DFT results

InRbC<sub>2</sub>O<sub>6</sub> in R-3 was studied in DD-r2SCANH, where its calculated minimum direct band gap equals 8.524 eV.
vanadium in Pm-3n was studied in hybrid DFT (HSE06), where its density of states within about 0.4 eV of the Fermi energy equals 0.778 states/eV per atom and its highest Gamma-point phonon wavenumber of the calculated cell equals 364.1 cm-1.
BaPdSi3 in Fmm2 was studied in hybrid DFT (HSE06), where its density of states within about 0.4 eV of the Fermi energy equals 0.296 states/eV per atom.
Within MS-B86bl, IrAsO<sub>4</sub> in I4<sub>1</sub>md is found to have a formation enthalpy of -0.68 eV atom⁻¹.
SmLiS<sub>2</sub> in R-3m (under +2.25% shear between [0001] and [11-20]) was studied in DFT (PBEsol), where its density of states within about 0.2 eV of the Fermi energy equals 2.211 states/eV per atom, its mean Fermi velocity ⟨v<sub>F</sub>⟩ equals 0.549 10⁵ m/s, its spin polarization near E<sub>F</sub> equals 100 %, its maximum local spin moment equals 5.213 Bohr magnetons, its E<sub>strained</sub> − E<sub>unstrained</sub> equals 0.669 meV atom⁻¹ and its tangential stress equals 0.471 GPa.
Within DFT (PBEsol), delafossite copper gallium oxide in R-3m is found to have a formation enthalpy of -1.41 eV atom⁻¹.
Within DFT (r2SCAN), HfZrPt4Ni2 in I4/mmm is found to have a theoretical density of 16.02 g/cm3, a nearest-neighbor distance averaged over all atoms of 2.770 Å, an a of 5.578 Å, a unit-cell parameter c of 7.778 Å, a mean nearest-neighbour (NN) distance of hafnium for a coordination number of 12 of 2.776 Å and a mean nearest-neighbour (NN) distance of zirconium for a coordination number of 12 of 2.776 Å.
Within DFT (PBEsol), ZnMg<sub>5</sub>S<sub>2</sub>Se<sub>2</sub>Te<sub>2</sub> in P1 is found to have a bulk elastic modulus of 48 GPa.